## palmierite-type strontium orthovanadate, +3% biaxial strain in the (0001) plane
HSE results
average electron effective mass: 1.86 m₀

## CO2-III (Cmce), at 2 GPa
rev-vdW-DF2 results
average electron effective mass: 1.44 m₀

## R-Nb2O5 (C2/m), +0.75% biaxial strain in the (100) plane
HSE results
average electron effective mass: 0.70 m₀
lab value: unstrained Nb2O5 (phase not stated): electron mass 3 m_e (density-of-states)

## CaIn2SrCl6 (R3)
GGA-PBEsol results
average electron effective mass: 0.84 m₀

## ZrAl$_4$GeS$_{10}$ (Amm2), +0.5% biaxial strain in the (100) plane
r²SCAN results
remark: doubtful
average electron effective mass: 0.90 m₀

## Hf2SnS2Se4 (P3m1)
OFR2 results
average electron effective mass: 0.46 m₀

## ordered Cd$_{0.125}$Mg$_{0.875}$S$_{0.75}$Se$_{0.25}$ (P3m1), +1% biaxial strain in the (0001) plane
r²SCAN results
average electron effective mass: 0.30 m₀

## ordered Cs$_2$KSb$_{0.5}$P$_{0.5}$ (P-6m2)
GGA-PBEsol results
remark: doubtful: the gap is so narrow that the bands may be inverted
average electron effective mass: 0.16 m₀

## HgB$_2$C$_8$N$_8$ (P-3m1), at 0.5 GPa
HSE06+D3 results
average electron effective mass: 1.28 m₀

## Zn2TiO4 (P4322), -1.5% biaxial strain in the (001) plane
GGA-PBEsol results
average electron effective mass: 1.59 m₀

## ordered CuTlSi$_{0.5}$Ge$_{0.5}$Se$_4$ (C2), on the lattice of Cu2In2SiGeSe8
r²SCAN results
average electron effective mass: 0.12 m₀

## calcium pyroarsenate (P-1)
GGA-PBEsol results
average electron effective mass: 0.51 m₀

## C$_7$H$_6$P$_2$ (P2$_1$)
rVV10 results
remark: doubtful: the cell isn't fully relaxed
average electron effective mass: 2.11 m₀

## ordered Hf$_{0.25}$Ti$_{0.75}$O$_2$ (Cm), -2% biaxial strain in the (001) plane
GGA-PBEsol results
average electron effective mass: 0.68 m₀

## SnHgRb$_2$Se$_4$ (I-42m), on the lattice of K2HgSnSe4
r²SCAN results
average electron effective mass: 0.38 m₀

## InB$_2$N$_3$ (P6$_3$/m)
r2SCAN+rVV10 results
average electron effective mass: 0.31 m₀

## C16H16N2Se4 (P-1)
HSE06+D3(BJ) results
remark: doubtful
average electron effective mass: 2.21 m₀

## NiRb$_2$BrCl$_2$I (Amm2), on the lattice of Rb2PdBrCl2I
HSE results
average electron effective mass: 1.11 m₀

## O8SSeTe2 (Cm), +1% strain along the [010] axis, no transverse cell relaxation
GGA-PBEsol results
average electron effective mass: 0.49 m₀

## Sr$_4$Si$_3$O$_{10}$ (I4/mmm)
GGA-PBEsol results
average electron effective mass: 0.45 m₀

## C2H6Cl5TaS (Cmc21)
r2SCAN+D3(BJ) results
remark: doubtful
average electron effective mass: 4.53 m₀

## BiLi$_5$O$_5$ (C2/m)
AM05 results
average electron effective mass: 0.55 m₀

## W$_3$SSe$_5$ (Cm)
optB88-vdW results
remark: doubtful
average electron effective mass: 0.57 m₀

## ordered Cd$_{0.25}$Hg$_{0.25}$Zn$_{0.5}$S (I-42m)
GLLB-SC results
average electron effective mass: 0.15 m₀